Formula & Method & Mean carrier speed at the Fermi energy [10⁵ m/s] \\
\hline
delta-titanium hydride & DFT (LDA) & 1.974 \\